First-principles data

Within rev-vdW-DF2, Al(N(CH3)2)Br2 adsorbed on the aluminum-terminated (110) face of D0₂₃-type ZrAl3 is found to have a length of the C–N bond in the adsorbed state of 1.48 angstrom.